At the v2-sregTM level, monoclinic MgRh2PdB in P2/m shows an electronic density of states near the Fermi level (within about 0.4 eV) of 0.764 states/eV per atom.
At the optB88-vdW level, a neutral Ti antisite on the Pt site (site 1 of 2) in trigonal TiSnPt2Se8 in P3m1 (periodic cell with 36 atoms) shows an electronic density of states near the Fermi level (within about 0.4 eV) of 0.303 states/eV per atom.
According to LDA, P at the Te position in rhombohedral AgBiTe2 (silver bismuth ditelluride) in R-3m (1 out of 14) has an electronic density of states near the Fermi level (within about 0.4 eV) of 0.340 states/eV per atom.
According to PBEsol, a neutral Bi antisite on the Sc site (next to 2 Bi, 1 Se and 3 Te) in monoclinic Sc4BiTe2Se in P2/m (periodic cell with 32 atoms) (remark: doubtful: this method may have relaxed the cell to another structure than the given one) has an electronic density of states near the Fermi level (within about 0.4 eV) of 0.565 states/eV per atom.
According to r²SCAN, tetragonal MgPt5As in P4/mmm has an electronic density of states near the Fermi level (within about 0.4 eV) of 0.409 states/eV per atom.
At the TPSS level, Na at the Rh position in B2 RhIn (1 out of 16) shows an electronic density of states near the Fermi level (within about 0.4 eV) of 0.473 states/eV per atom.
According to PBEsol+D3(BJ), rhombohedral BaCa2Mg2In2 in R-3m has an electronic density of states near the Fermi level (within about 0.4 eV) of 0.662 states/eV per atom.
At the rVV10 level, a neutral S vacancy (site 4 of 8) in TaWMo2S8 in Pm (24-atom cell) shows an electronic density of states near the Fermi level (within about 0.4 eV) of 0.342 states/eV per atom.
According to HSE12, a neutral Pd vacancy (next to 12 Pd) in cubic MnPd7 in Fm-3m (periodic cell with 32 atoms) (remark: not the ground state) has an electronic density of states near the Fermi level (within about 0.4 eV) of 0.363 states/eV per atom, a spin polarisation in the vicinity of the Fermi level of -64.65 % and a highest spin magnetic moment among all atomic sites of 4.567 Bohr magnetons.
At the LDA level, cubic InCoSb in F-43m shows an electronic density of states near the Fermi level (within about 0.4 eV) of 0.779 states/eV per atom.
According to r²SCAN, a neutral Ni vacancy (next to 4 Fe and 8 Ni) in tetragonal FePd2Ni5 in I4/mmm (periodic cell with 32 atoms) has an electronic density of states near the Fermi level (within about 0.4 eV) of 0.811 states/eV per atom, a spin polarisation in the vicinity of the Fermi level of -58.00 %, a net spin magnetization integrated over the cell of 27.41 Bohr magnetons and a highest spin magnetic moment among all atomic sites of 3.196 Bohr magnetons.
At the HSE06 level, a neutral Au vacancy in La2AuCu2 in P4/mbm (30-atom cell) shows an electronic density of states near the Fermi level (within about 0.4 eV) of 0.637 states/eV per atom.